Simulation summary

CuAu-ordered Ga0.5Al0.5N, +1.6% equibiaxial strain in (001) / DFT-PBEsol / lattice constant a: 3.192 Å / lattice constant c: 4.343 Å / density: 4.679 g/cm³ / mean distance to the nearest neighbour: 1.917 Å / shortest distance from Ga to its first shell of neighbours: 1.958 Å / longest distance from Ga to its first shell of neighbours: 1.958 Å